At the DFT (r2SCAN) level, the Mn<sub>5</sub>Ga<sub>2</sub>Si(201) surface (Cmcm, No. 63) shows a surface energy of 1.6 J/m².
According to r2SCAN+rVV10, the ThMoSi<sub>2</sub>(101) surface (Pnma, No. 62) has a surface energy of 2.0 J/m².
According to DFT (r2SCAN), the Hf<sub>2</sub>GaN(10-12) surface (P6<sub>3</sub>/mmc, No. 194) has a surface energy of 2.0 J/m².
According to r2SCAN+rVV10, the MoAl<sub>31</sub>Bi<sub>16</sub>Sb<sub>16</sub>(101) surface (C2, No. 5) has a surface energy of 0.8 J/m².
According to DFT (r2SCAN), the Mg<sub>3</sub>Rh<sub>3</sub>Ga(010) surface (Cmmm, No. 65) has a surface energy of 1.5 J/m².
At the RPBE level, the molybdenum digermanide(102) surface (Pnma, No. 62) shows a surface energy of 1.3 J/m².
At the r2SCAN+rVV10 level, the Ti<sub>6</sub>Ni<sub>7</sub>Ga<sub>16</sub>(111) surface (Fm-3m, No. 225) (non-spin-polarized) shows a surface energy of 1.7 J/m².
According to DFT (r2SCAN), the (111) surface of C15 ZrMo2 (Fd-3m) has a surface energy of 2.9 J/m².
According to DFT (r2SCAN), the InSiS<sub>3</sub>(0001) surface (P-31m, No. 162) has a surface energy of 0.0 J/m².
At the DFT (r2SCAN) level, the (100) surface of InGa26N27 (Fm-3m) shows a surface energy of 0.7 J/m².
At the DFT (r2SCAN) level, the Au<sub>2</sub>Cd<sub>3</sub>(0001) surface (R-3m, No. 166) (remark: perhaps lowered by a distortion) shows a surface energy of 0.7 J/m².
At the DFT (r2SCAN) level, the CdZn<sub>4</sub>S<sub>5</sub>(11-20) surface (P3m1, No. 156) shows a surface energy of 0.4 J/m².